bare Si0.5Ge0.5(100), with buckled dimers (p(2×2)), etch step (*Ge)(*Si)(*SiI)GeI → (*Ge)(*Si)GeI2 + *Si (I moving from its neighbour; once the site has reacted with 1 I2), 1.22 nm² cell; HSE06-D3(BJ)//r2SCAN+rVV10 (remark: its k-points omit Γ, so the gap may be too wide; one random arrangement of the alloy); calculated energy gap Eg of the thin slab with its surface states prior to the reaction: 1.05 eV; E_HOMO − E_vac of the slab before reaction: -5.72 eV; LUMO level of the slab before the etch step (E_vac = 0): -4.66 eV
Si(110) with a monolayer of H (one on each outermost Si atom), etch step (*Si)(*SiH)2SiH + H2O(g) + H2O(g) → (*SiH)2SiH(OH) + *SiH + H2O(g) (H2O breaking the Si-Si back bond, with a second H2O as the proton's relay), cell area 1.25 nm²; HSE06-D3(BJ)//r2SCAN+rVV10 (remark: its k-points omit Γ, so the gap may be too wide; the saddle covers only a later part of the step); calculated thin-slab energy gap at the reaction saddle point, taking surface states into account: 2.22 eV
α-cristobalite SiO2 (101) slab, Si-CH3 coverage 4.9 nm⁻², etch step (*O)3Si(CH3) + HF(g) + NH3(g) → (*O)2SiF(CH3) + *OH + NH3(g) (HF breaking the Si-O back bond, with NH3 as the proton's relay), cell area 1.63 nm²; HSE06-D3(BJ)//r2SCAN+rVV10; calculated energy gap Eg of the thin slab with its surface states prior to the reaction: 7.36 eV; E_HOMO − E_vac of the slab before reaction: -8.14 eV; LUMO level of the slab before the etch step (E_vac = 0): -0.78 eV; calculated electronic gap of the thin product slab (surface states included, no gas-phase products present): 7.41 eV; slab HOMO energy vs. vacuum after reaction, with any gas-phase product removed: -8.18 eV; lowest unoccupied energy level of the slab relative to vacuum after the reaction step and removal of any gaseous product: -0.77 eV